DFT results

germanium telluride (GeTe) (P4/m, #83), (0 0 1) slab, 9.9 Å thin film by AM05 -> ionization energy 4.78 eV